Calculated properties

crystal; system; theory; Zn-C distance in the transition state (breaking bond) [Å]; magnitude of the transition state's imaginary frequency (rigid slab) [cm-1]; net Bader charge on the adsorbate in the transition state [e]; zero-point correction to the forward barrier [eV]
reaction Zn(C2H5)(hfac)* → Zn(hfac)* + C2H5* on Rh(111); hfac: hexafluoroacetylacetonate; rev-vdW-DF2; 2.62; 83; -0.39; -0.03